r2SCAN meta-GGA predicts that Sr<sub>2</sub>AgGa<sub>3</sub>Ge<sub>4</sub> (C222) (remark: doubtful: the k-mesh, or the interpolation on it, may be too coarse) has a lattice constant a of 6.474 Å and a lattice constant b of 6.577 Å.

DFT (PBEsol) gives TaTi<sub>4</sub>Tl<sub>3</sub> (Cmmm) a density of 11.19 g/cm³, a mean distance to the nearest neighbour of 2.827 Å, a lattice constant a of 6.492 Å, a lattice constant b of 9.553 Å, a lattice constant c of 4.717 Å and a mean distance from Ti to its 12 nearest neighbours of 3.019 Å.

r2SCAN+D3(BJ)-ATM+SOC predicts that a 2D sheet of ordered WS<sub>1.4</sub>Se<sub>0.6</sub> (Cm) (1 monolayer) (remark: doubtful: it includes the strain energy of another functional's geometry) has a formation energy of -0.80 eV per atom.

DFT (PBEsol) gives the (110) surface plane of orthorhombic platinum silicide (Pnma) (film 4.5 angstroms in thickness) a surface energy of 1.66 J/m².